{"compound": "adsorbed ruthenium cluster of 6 atoms on the clean W-terminated WC(0001) surface", "system": "before reaction with the surface", "method": "RPBE", "remark": "the same calculation in r2SCAN+rVV10 missed its lab check", "energy of the heaped or upright form less the flat-lying form [eV]": 2.85}
{"compound": "Au5/Ta(110)", "system": "before reaction with the surface", "method": "r2SCAN+rVV10", "remark": "this method missed its lab check", "energy of the heaped or upright form less the flat-lying form [eV]": 1.66}
{"compound": "Re_3 cluster on 1L-WSe2", "system": "before reaction with the surface", "method": "DFT (PBEsol)", "remark": "the same calculation in r2SCAN+rVV10 missed its lab check; rests on an intact structure that is metastable against reacting with the surface; the flat form may be barely stable, or a saddle", "energy of the heaped or upright form less the flat-lying form [eV]": -1.21}
{"compound": "Mn_4 on clean GaN(10-10)", "system": "before reaction with the surface", "method": "r2SCAN+rVV10", "remark": "this method missed its lab check; a much lower form may have been missed; the flat form isn't level", "energy of the heaped or upright form less the flat-lying form [eV]": 1.07}
{"compound": "supported Rh_3 cluster on Ru(0001) with a quarter-monolayer (2×2) adlayer of hcp-site O", "system": "before reaction with the surface", "method": "DFT (PBEsol)", "remark": "the same calculation in r2SCAN+rVV10 missed its lab check; rests on an intact structure that is metastable against reacting with the surface", "energy of the heaped or upright form less the flat-lying form [eV]": 2.09}
{"compound": "Ti5/Cu(100)", "system": "before reaction with the surface", "method": "r2SCAN+rVV10", "remark": "this method missed its lab check", "energy of the heaped or upright form less the flat-lying form [eV]": 0.40}
{"compound": "Ru_5 cluster on the clean m-ZrO2(-111) surface", "system": "before reaction with the surface", "method": "DFT (PBEsol)", "remark": "the same calculation in r2SCAN+rVV10 missed its lab check", "energy of the heaped or upright form less the flat-lying form [eV]": -1.25}
{"compound": "Au_4 on clean MgO(100)", "system": "before reaction with the surface", "method": "r2SCAN+rVV10", "remark": "this method missed its lab check; the flat form isn't level", "energy of the heaped or upright form less the flat-lying form [eV]": -0.59}
{"compound": "W_n cluster (n = 5) adsorbed on a 1T-phase PtSe2 monolayer", "system": "before reaction with the surface", "method": "r2SCAN+rVV10", "remark": "this method missed its lab check; rests on an intact structure that is metastable against reacting with the surface; the flat form isn't level", "energy of the heaped or upright form less the flat-lying form [eV]": -1.97}
{"compound": "4-atom Co cluster on α-SiO2(101) (cristobalite) with a surface F density of 4.9 nm⁻²", "system": "before reaction with the surface", "method": "HSE06+D3(BJ)//r2SCAN+rVV10", "remark": "the same calculation in r2SCAN+rVV10 missed its lab check; rests on an intact structure that is metastable against reacting with the surface; the flat form isn't level", "energy of the heaped or upright form less the flat-lying form [eV]": 0.08}
{"compound": "Sn_5 on clean TiN(100)", "system": "before reaction with the surface", "method": "RPBE", "remark": "the same calculation in r2SCAN+rVV10 missed its lab check; a larger cell may hold a lower, longer shape; the program warned about an electronic state", "energy of the heaped or upright form less the flat-lying form [eV]": -0.79}
{"compound": "a 2-atom Au cluster on Pt(111)", "system": "unreacted with the surface", "method": "DFT (PBEsol)", "remark": "the same calculation in r2SCAN+rVV10 missed its lab check", "energy of the heaped or upright form less the flat-lying form [eV]": 1.44}